According to SOGGA, Ga₄Al₃As₇ (R3) (at 6 GPa) has an electron effective mass of 0.31 mₑ. According to MACE-MPA-0 (machine-learned potential), AsSeO (I4/mmm) has a volume per atom of 17 Å3/atom. At the DFT (r2SCAN) level, ordered Mg₀.₄Zn₀.₆S₀.₈Te₀.₂ (R3m) shows an E_f of -1.0 eV/atom. At the B1WC level, ordered Ca₃Sn₀.₅Si₀.₅O (P4/mmm) shows a computed E_g^dir of 0.547 eV.